Calculated properties

Compound; Space group; Case; Theory; Remark; Result
one Co atom coadsorbed with 0.25 monolayer of I on Pt(111); -; -; DFT-PBEsol; "the adatom is metastable, as it's lower once it enters or rearranges the surface; the added element's arrangement is assumed"; "minimum adatom–Pt distance in the ground-state adsorption geometry 2.39 Å; h_ad at the global-minimum site (zero at the clean surface's outermost atom) -0.29 Å; Bader charge q in the most favorable site 0.52 e; magnitude of the adatom's Hirshfeld magnetic moment (spin only) at the lowest-energy site 1.92 μB"
Si2Cl6 adsorbed on the bare (111) facet of Al; -; coverage 0.91 per nm², intact; rev-vdW-DF2; "the same calculation in r2SCAN+rVV10 missed its lab check; partly dissociated, with a bond stretched by over 18%; at best metastable, as a reacted form is lower in r2SCAN+rVV10"; electronic adsorption energy ΔE_ads, exothermic negative -1.36 eV
c-Si; -; complex formed by Au at a substitutional site and Sb at a substitutional site, charge 0, spin 1, about C3v symmetry, nucleus: Au with 3 Si at 2.39 to 2.40 Å and 1 Sb at 2.62 Å, part of the defect and with the most spin; r²SCAN on HSE06 geometries; "transition-metal guests' couplings missed their lab check; the ground state is unsure; the orbital term is left out, and may be large"; "isotropic hyperfine parameter a for ¹⁹⁷Au -50.6 MHz; dipolar part T of the ¹⁹⁷Au hyperfine coupling (A∥ = a_iso + 2T) -10.3 MHz"
bare InAs(110); -; "N atom (in C6H14N; bonded to 2 C, and to In of the surface) of the adsorbed product of the step SiH3(NiPr2) → SiH3* + NiPr2*, coverage 0.64 per nm²"; r²SCAN on r²SCAN+rVV10 geometries; the product may have lower forms; "N Bader charge (ground state) -1.24 e; Bader charge of N with the core hole (hole charge included) -1.18 e; adsorbate's uptake of Bader electrons in response to core ionisation (overstates the charge transfer) 0.34"
Si3Ge (space group P-4m2) in which Se replaces 6.25% of the Ge atoms (7.5×10²⁰ cm⁻³); -; ordered alloy, periodic array of neutral dopants, at the undoped r2SCAN lattice, no spin-orbit coupling; LAK on r²SCAN geometries; "not checked against measurements; its carriers are neither clearly free nor bound"; "theoretical VBM-referenced mean energy of the in-gap impurity band (IB) 0.98 eV; theoretical offset from the valence band maximum to the bottom of the in-gap dopant band 0.64 eV; theoretical maximum energy of the in-gap impurity band (IB), referenced to E_v 1.18 eV; proportion of in-gap impurity band states occupied by electrons 97 %; in-gap IB weight on Se 13 %; contribution of the atoms neighboring Se to the in-gap impurity band 36 %"
amorphous In-Ga-Zn-O (In:Ga:Zn = 1:4:1); -; "Ga atom (bonded to 5 O; 2.80 Å from the defect) at interstitial H (charge +1; as a hydroxyl; nearest metals Ga at 2.5 Å, Ga at 2.5 Å, Ga at 2.8 Å, Ga at 2.8 Å and In at 3.0 Å)"; LAK on r²SCAN geometries; "such values missed their lab check; a learned potential made the glass"; ⁷¹Ga quadrupole coupling C_Q (eQV_zz/h) -9.5 MHz
a-GaZnO (Ga:Zn = 2:1); -; "O atom (neighbours Ga at 1.87 Å (which has 4 O), Ga at 1.89 Å (4 O), Ga at 1.92 Å (3 O); 3.18 Å from the defect) at an O vacancy holding one H (charge 0; as H on metal; the missing O was bonded to 2 Ga and 1 Zn; nearest metals Ga at 1.8 Å, Ga at 2.0 Å, Zn at 2.4 Å, Ga at 3.6 Å and Ga at 3.6 Å)"; DFT (r2SCAN); "not checked against measurements; a learned potential made the glass; it may ionize in a larger cell; this form is never the stable one in HSE06"; "¹⁷O Fermi contact term -95.0 MHz; smallest-magnitude principal value of the ¹⁷O hyperfine tensor -87.0 MHz; principal ¹⁷O hyperfine coupling constant of intermediate magnitude -88.0 MHz; principal ¹⁷O hyperfine coupling constant of largest magnitude -109 MHz"
an O vacancy near the interface of amorphous ZrO2 on amorphous SiO2; -; 4.0 Å into the amorphous ZrO2 from interface 2, at a site bonded to 3 Zr; DFT (r2SCAN); "one site in one model; a nearby site is lower; a lower state of another sort isn't counted; a lower structure may be missing; the same calculation in HSE06 missed its lab check"; (+2/+1) charge transition level above the VBM of amorphous ZrO2 2.15 eV
Si dangling bond (backed by two Si and one O) with added O near the interface of HfO2/SiO2 on Si(001); -; 0.6 Å into the Si from interface 1, the upper (001) face of Si against SiO2; TASK; "one site in one model; shallow levels aren't counted; a lower structure may be missing; the passivant also bonds to other atoms; the defect moves or rebonds away from this site"; "stable charge state at the Si VBM 1 e; thermodynamically stable charge state for E_F at the Si CBM -1 e"
amorphous In-Ga-Zn oxide (In:Ga:Zn = 5:1:6); -; O atom (bonded to 2 In and 2 Zn at 2.02 to 2.22 Å), defect-free, quenched sample 5; r²SCAN with semicore states; "such values missed their lab check; a learned potential made the glass"; nuclear quadrupole coupling constant C_Q of ¹⁷O -1.94 MHz
the reaction SiH2I2* → SiHI2* + H* on Co/Si-terminated CoSi(100) precovered with 5.1 I per nm²; -; 1.17 nm² cell; r²SCAN+rVV10//rev-vdW-DF2; "the same calculation in rev-vdW-DF2 missed its lab check on clean surfaces' barriers; the layer rearranges into a higher form than its reference, and a lower one may exist; the search may have missed a lower arrangement of the layer; any barrier to entering the layer is left out; the slab's lower magnetic state isn't used"; transition-state energy referenced to the vapour-phase reactant -0.08 eV
rocksalt-structured Zn0.67Mg0.33O with substitutional In (12.5% of cation sites) and charge-compensating cation vacancies (6.25% of cation sites); -; stress-free, one quasi-random Zn23Mg16In6O48 cell; r²SCAN+rVV10; -; "effective coordination of O atoms 5.4; average length of bonds to O 2.118 Å"
β-Si3N4; P63/m; complex formed by substitutional C on the Si site and a missing Si atom, in its lowest form at each charge; hybrid DFT (HSE06); "the spin is unsure; the supercell may bias an open shell's anisotropy; not checked against measurements"; "ΔE_f (q = 0) at a hydrostatic volume change ΔV/V_0 = -1.5% -59 meV; ΔE_f (q = 0) at a hydrostatic volume change ΔV/V_0 = +1.5% 15 meV; ΔE_form (-2% biaxial strain, (001) plane, q = 0) -33 meV; ΔE_form (+2% biaxial strain, (001) plane, q = 0) -376 meV; change in defect formation energy at -1% strain under uniaxial stress along [100] for charge state 0, most favorable orientation -145 meV; change in defect formation energy at +1% strain under uniaxial stress along [100] for charge state 0, most favorable orientation -193 meV"
amorphous Ga-Zn oxide (Ga:Zn = 5:1); -; "O atom (bonded to 3 Ga; 2.81 Å from the defect) at an O vacancy (charge 0; the missing O was bonded to 3 Ga; nearest metals Ga at 1.4 Å, Ga at 1.6 Å, Ga at 2.6 Å, Ga at 3.3 Å and Ga at 3.3 Å)"; DFT (r2SCAN); "such values missed their lab check; a learned potential made the glass; includes a lasting rearrangement of the glass"; "nuclear quadrupole coupling constant C_Q of ¹⁷O 5.98 MHz; asymmetry η_Q of the quadrupole coupling tensor 0.58"
amorphous In-Ga-Zn-O (In:Ga:Zn = 1:3:6); -; nearest metal to an H on metal at interstitial H (charge -1); LAK ΔSCF on r²SCAN geometries; "not checked against measurements; a learned potential made the glass; without the cell's charged background, about 0.2 eV higher per unit of positive charge; some sites include a lasting rearrangement of the glass; most sites probably have a lower form"; "mean Ga 2p core-level binding-energy shift over 8 Ga sites (relative to the Ga mean in the defect-free film) -0.19 eV; Ga 2p CLS (min. of 8 Ga sites, site BE minus average Ga BE in the defect-free film) -0.47 eV; Ga 2p core-level shift (CLS) from the mean Ga 2p BE of the defect-free film, maximum across the 8 sites that are Ga 0.22 eV; mean Zn 2p core-level binding-energy shift over 23 Zn sites (relative to the Zn mean in the defect-free film) 0.09 eV; Zn 2p CLS (min. of 23 Zn sites, site BE minus average Zn BE in the defect-free film) -0.39 eV; Zn 2p core-level shift (CLS) from the mean Zn 2p BE of the defect-free film, maximum across the 23 sites that are Zn 0.79 eV"
Ru(cyclo-CH2CHCHCHCHCH)(CO)3* → Ru(CO)3* + cyclo-CH2CHCHCHCHCH* on Ru(0001); -; -; harmonic transition-state theory on r²SCAN+rVV10//rev-vdW-DF2; "the same calculation in rev-vdW-DF2 missed its lab check on barriers; a ligand is bound by another atom than usual; the saddle is mainly another motion than the bond's breaking"; log10 of the reverse rate constant in s⁻¹ at 300 °C, per site at unit coverages 2.7